First-principles data

DFT (LDA) run on VMnAl2 (P4/mmm), +3% biaxial strain in the (001) plane finished: DOS near EF (about ±0.2 eV) = 0.671 states/eV per atom, Fermi velocity averaged over the Fermi surface = 3.143 10⁵ m/s, spin polarization P close to the Fermi level = -37.68 %, largest local magnetic moment (spin contribution) = 1.905 μB, MAE (positive for easy axis) = 0.081 meV atom⁻¹, Ku = 1.001 MJ/m³
WC run on 1T''-NbTe2, +1.5% biaxial strain in the (010) plane finished: DOS near EF (about ±0.2 eV) = 0.451 states/eV per atom
DFT-r2SCAN run on Ni5Mn2Sb (I4/mmm) finished: DOS near EF (about ±0.2 eV) = 0.524 states/eV per atom, largest local magnetic moment (spin contribution) = 3.696 μB
HSEsol run on MgScTa (I4mm), on the lattice of MgScZr finished: DOS near EF (about ±0.2 eV) = 0.596 states/eV per atom, Fermi velocity averaged over the Fermi surface = 4.438 10⁵ m/s
DFT-r2SCAN run on Au4Ag2Bi3 (C2/m), on the lattice of Au4Ag2In3 finished: DOS near EF (about ±0.2 eV) = 0.338 states/eV per atom
r2SCAN+SOC run on V5WRu4 (P4/mmm) finished: DOS near EF (about ±0.2 eV) = 1.159 states/eV per atom
AM05 run on Fe3CoPtNi (P4mm) finished: DOS near EF (about ±0.2 eV) = 0.992 states/eV per atom, spin polarization P close to the Fermi level = -64.65 %, largest local magnetic moment (spin contribution) = 2.742 μB
rVV10 run on Hg2CuTi-type Ti2FeGa, +2.4% uniaxial strain along [111] finished: DOS near EF (about ±0.2 eV) = 1.666 states/eV per atom, Fermi velocity averaged over the Fermi surface = 1.443 10⁵ m/s
r2SCAN-L run on LiCu4In (F-43m) finished: DOS near EF (about ±0.2 eV) = 0.433 states/eV per atom
DFT-PBEsol run on RuCu3Al5 (I-4m2) finished: DOS near EF (about ±0.2 eV) = 0.466 states/eV per atom
DFT-PBEsol run on Rb2AgRuF6 (Fm-3m), on the lattice of Rb2KRuF6 (remark: doubtful: the average over energy may be far from the value at the Fermi level itself, and can even change the other way) finished: DOS near EF (about ±0.2 eV) = 0.832 states/eV per atom
DFT-PBEsol run on TaNb4Ru5 (P2/m), at 2.5 GPa finished: DOS near EF (about ±0.2 eV) = 0.660 states/eV per atom
rVV10 run on Ti4CrN4 (I4/m) finished: DOS near EF (about ±0.2 eV) = 0.429 states/eV per atom, spin polarization P close to the Fermi level = -22.78 %, largest local magnetic moment (spin contribution) = 1.130 μB
DFT-HSE06 run on YMgAl4 (F-43m), on the lattice of CaMgAl4 finished: DOS near EF (about ±0.2 eV) = 0.466 states/eV per atom
DFT-r2SCAN run on Ca3Ga4Sn2 (C2/m) finished: DOS near EF (about ±0.2 eV) = 0.252 states/eV per atom
rev-vdW-DF2 run on HfSnPtSe6 (P3m1) finished: DOS near EF (about ±0.2 eV) = 0.117 states/eV per atom
DFT-HSE06 run on YAuPb (P63/mmc) finished: DOS near EF (about ±0.2 eV) = 0.368 states/eV per atom, shear modulus (VRH average) = 33.72 GPa, Young's modulus (Voigt–Reuss–Hill average) = 87.89 GPa, elastic stiffness c11 = 146.9 GPa, elastic stiffness c12 = 81.29 GPa, elastic stiffness c13 = 43.08 GPa
BEEF-vdW run on LaCu5 (F-43m), on the lattice of LaAg5 finished: DOS near EF (about ±0.2 eV) = 0.795 states/eV per atom
DFT (LDA) run on Pt3Al5 (Cmmm), on the lattice of Pt3Cu5 finished: DOS near EF (about ±0.2 eV) = 0.226 states/eV per atom
DFT-PBEsol run on Sc2FeCo (P4/mmm) finished: DOS near EF (about ±0.2 eV) = 0.989 states/eV per atom, Fermi velocity averaged over the Fermi surface = 2.704 10⁵ m/s, spin polarization P close to the Fermi level = -55.70 %, largest local magnetic moment (spin contribution) = 0.641 μB, MAE (positive for easy axis) = 0.046 meV atom⁻¹, Ku = 0.512 MJ/m³
DFT-r2SCAN run on NiZrGeAs (P4/nmm), +0.75% shear strain between [110] and [001] finished: DOS near EF (about ±0.2 eV) = 0.597 states/eV per atom, spin polarization P close to the Fermi level = -53.66 %, largest local magnetic moment (spin contribution) = 0.272 μB
v2-sregTM run on Ni2AuAl5 (P2) finished: DOS near EF (about ±0.2 eV) = 0.311 states/eV per atom
DFT-PBEsol run on InB2NSb2 (P3m1) finished: DOS near EF (about ±0.2 eV) = 0.084 states/eV per atom, shear modulus (VRH average) = 58.68 GPa, Young's modulus (Voigt–Reuss–Hill average) = 146.7 GPa, elastic stiffness c11 = 194.3 GPa, elastic stiffness c12 = 59.35 GPa, elastic stiffness c13 = 39.15 GPa
DFT-r2SCAN run on YRu2AsP (I4mm) finished: DOS near EF (about ±0.2 eV) = 0.354 states/eV per atom